Task: estimate the DFT-r2SCAN result for La$_6$ZnIn$_5$ (space group Cmmm).
Answer: DOS within ~0.4 eV of E$_F$ 0.678 states/eV per atom